Formula  Space group  System  Theory  Remark  Result
Ag2Cu  P-3m1  -  BEEF-vdW  -  N(E) within ~0.4 eV of EF 0.277 states/eV per atom
TaCrB4  P6/mmm  Cu substituting for Cr, 1 in 4  HSE06  doubtful  N(E) within ~0.4 eV of EF 0.126 states/eV per atom; spin polarization near EF 19.20 %; total magnetization of the cell 7.756 μB; largest local magnetic moment (spin contribution) 2.765 μB
Pd3S  Cmcm  -  r2SCAN+SOC  -  N(E) within ~0.4 eV of EF 0.500 states/eV per atom
Ir4Rh  C2/m  Pd substituting for Rh, 1 in 6  PBEsol  -  N(E) within ~0.4 eV of EF 1.004 states/eV per atom